{"compound": "GaNi₆Mn", "space_group": "No. 123", "method": "r2SCAN", "net spin moment [μ_B/atom]": 0.82}
{"compound": "NpNiAgO₆", "space_group": "No. 163", "method": "r2SCAN+U", "net spin moment [μ_B/atom]": 0.01}